Compound	Symmetry	Functional	Result
rhombohedral Ba6Ca6Mg(CO3)13	R3, #146	r2SCAN	barium 5p occupation number per atom 6.0; centre of gravity of the occupied Ba 5p states with respect to the top of the valence band -10.59 eV; carbon 2p occupation number per atom 1.4; centre of gravity of the occupied C 2p states with respect to the top of the valence band -5.99 eV; oxygen 2p occupation number per atom 4.9; centre of gravity of the occupied O 2p states with respect to the top of the valence band -3.17 eV
monoclinic C10H14Cl2N10O	P2/c, #13	r2SCAN+rVV10	modulus of the chlorine nuclear quadrupole coupling e²Qq/h 7.57 MHz; max. NQR freq. (Cl) 3.98 MHz
CsLiSnS2	C2/m	r2SCAN+rVV10	theoretical direct band gap 1.93 eV; theoretical band gap in the presence of spin-orbit coupling 1.69 eV
monoclinic NiSeO4·H2O	C2/c, #15	r2SCAN+U	ratio of bulk to shear moduli (K/G) 2.03; longitudinal speed of sound 5.05 km/s; transverse acoustic velocity 2.76 km/s; average sound speed v_avg 3.07 km/s; Debye temperature (Θ_D) 420 K; theoretical minimum κ_L 1.2 W m-1 K-1